Compound, Space group, Case, Functional, Remark, Result
PtNiGe2, P2_1/c, "(010) facet, 11.9 Å film", DFT (PBEsol), -, specific surface energy 1.25 J m-2
V2CB, -, "(110) surface slab, about 8 Å thick ({100} on the underlying cubic axes), with Cr for the outermost V", DFT (PBE), doubtful, magnetization M 0.04 μB per atom